We ran r2SCAN meta-GGA on tetragonal RhMg3Y4 in #123 and found that its resistivity times mean free path along worst axis is 23.2 ×10⁻¹⁶ Ω m².
When tetragonal AlGa4Pd3Sr2 in #115 is calculated with r2SCAN meta-GGA, the resistivity times mean free path along worst axis is 29.3 ×10⁻¹⁶ Ω m².
We ran r2SCAN meta-GGA on La2Ni3RhGe4 in P-4m2 and found that its resistivity times mean free path along worst axis is 41.1 ×10⁻¹⁶ Ω m² and its spin polarisation of current is 6 %.
When hexagonal Cu2Pt3Sr in #191 is calculated with r2SCAN meta-GGA, the resistivity times mean free path along worst axis is 18.9 ×10⁻¹⁶ Ω m².
When orthorhombic TaLaN2 in #62 is calculated with r2SCAN meta-GGA, the resistivity times mean free path along worst axis is 29.4 ×10⁻¹⁶ Ω m².
We ran r2SCAN meta-GGA on monoclinic BiZrHf2 in #11 and found that its resistivity times mean free path along worst axis is 33.5 ×10⁻¹⁶ Ω m².
We ran r2SCAN meta-GGA on triclinic Co4Si in #2 and found that its resistivity times mean free path along worst axis is 14.7 ×10⁻¹⁶ Ω m² and its spin polarisation of current is 87 %.
When Pd3In2Sb2 in P21/c is calculated with r2SCAN meta-GGA, the resistivity times mean free path along worst axis is 37.6 ×10⁻¹⁶ Ω m².
We ran r2SCAN meta-GGA on SrMgZn3 in P42/mmc and found that its resistivity times mean free path along worst axis is 15.4 ×10⁻¹⁶ Ω m².
We ran r2SCAN meta-GGA on tetragonal Co2VTi in #123 and found that its resistivity times mean free path along worst axis is 14.8 ×10⁻¹⁶ Ω m² and its spin polarisation of current is 51 %.
We ran r2SCAN meta-GGA on LaAu4Ga2Al in R-3m and found that its resistivity times mean free path along worst axis is 23.7 ×10⁻¹⁶ Ω m².
When tetragonal AgSc8 in #139 is calculated with r2SCAN meta-GGA, the resistivity times mean free path along worst axis is 47.6 ×10⁻¹⁶ Ω m² and the spin polarisation of current is 19 %.
We ran r2SCAN meta-GGA on tetragonal AlZr2 in #140 and found that its resistivity times mean free path along worst axis is 15.7 ×10⁻¹⁶ Ω m².
We ran r2SCAN meta-GGA on Cu12Zn3Ga in P4/mmm and found that its resistivity times mean free path along worst axis is 8.86 ×10⁻¹⁶ Ω m².
When trigonal Ni2Te in #164 is calculated with r²SCAN+rVV10, the resistivity times mean free path along worst axis is 79.0 ×10⁻¹⁶ Ω m².
When MgPd2In2 in P-3m1 is calculated with r2SCAN meta-GGA, the resistivity times mean free path along worst axis is 11.8 ×10⁻¹⁶ Ω m².
When monoclinic Mo4W2V5 in #12 is calculated with r2SCAN meta-GGA, the resistivity times mean free path along worst axis is 10.3 ×10⁻¹⁶ Ω m².
When orthorhombic Ni4TiSc2Si4 in #71 is calculated with r2SCAN meta-GGA, the resistivity times mean free path along worst axis is 27.3 ×10⁻¹⁶ Ω m².
We ran r2SCAN meta-GGA on orthorhombic Zn3CaSr in #63 and found that its resistivity times mean free path along worst axis is 21.3 ×10⁻¹⁶ Ω m².
When tetragonal Al3PdY4 in #123 is calculated with r2SCAN meta-GGA, the resistivity times mean free path along worst axis is 46.7 ×10⁻¹⁶ Ω m².
When CaZn3Ge2 in C2/m is calculated with r2SCAN meta-GGA, the resistivity times mean free path along worst axis is 80.7 ×10⁻¹⁶ Ω m².
When orthorhombic SnAu8 in #71 is calculated with r2SCAN meta-GGA, the resistivity times mean free path along worst axis is 11.8 ×10⁻¹⁶ Ω m².
When orthorhombic Cu3La2 in #63 is calculated with r2SCAN meta-GGA, the resistivity times mean free path along worst axis is 23.9 ×10⁻¹⁶ Ω m² and the spin polarisation of current is -6 %.
We ran r2SCAN meta-GGA on tetragonal Mo2VGe in #131 and found that its resistivity times mean free path along worst axis is 16.6 ×10⁻¹⁶ Ω m².